First-principles data

Compound, Space group, Case, Functional, Remark, Result
Cu2IrNi, No. 12, "biaxial ε∥ = -1%, (100) plane", PBEsol, -, cell volume per atom 11.7 Å³ per atom
AlC3Cr2Ta2, No. 194, "biaxial ε∥ = -0.5%, (0001) plane", PBEsol, -, N(E) within ~0.4 eV of EF 0.518 states/eV per atom; DOS spin polarization near EF 5.45 %; maximum site-projected spin moment 0.611 μ_B; E(ε) − E(0) 0.736 meV/atom; avg. in-plane stress (+ = tension) -2.450 GPa
Ag2AuMg3, No. 123, -, EAM (force field), -, frequency of the lowest Γ-point optical mode (negative values denote imaginary frequencies) 79.27 1/cm
HfClI3, P63mc, -, LDA, doubtful: it includes the strain energy of another functional's geometry, formation energy per atom -1.32 eV per atom
Cl12NiTa2, No. 2, uniaxial strain ∥ [100]: -3.6%, rVV10, doubtful, effective mass of electrons 4.03 m0
ordered Cd0.2Zn0.8O, No. 139, -, SevenNet-0 (machine-learned potential), -, bulk modulus K 167 GPa
La3O, R-3c, -, MACE-MPA-0 (machine-learned potential), -, formation energy per atom -1.45 eV per atom
VZr2S3Se3, R3, -, rev-vdW-DF2, -, cell volume per atom 21.9 Å³ per atom